Calculated properties

## tetragonal Cu2HgSnO4 in I-42m, no. 121
DFT (PBEsol) results
density: 7.734 g/cm³
mean distance to the nearest neighbour: 2.058 Å
lattice constant a: 5.127 Å
lattice constant c: 8.337 Å
mean distance from the O site to its 4 nearest neighbours: 2.102 Å

## monoclinic WMoSe2Te2 in Pm, no. 6, ε_[100] = -2%, uniaxial
rev-vdW-DF2 results
density of states within about 0.4 eV of the Fermi level: 0.292 states/eV per atom
energy relative to the unstrained cell: 4.556 meV/atom
uniaxial stress, positive in tension: -3.077 GPa